DFT results

Compound & Symmetry & Case & Functional & Remark & Unpaired electrons (charge -3) \\
\hline
cristobalite-like GeSe$_{2}$ & #122 & boron interstitial defect & r2SCAN+rVV10 & the spin is unsure; a lower state may be missing & 0.0 \\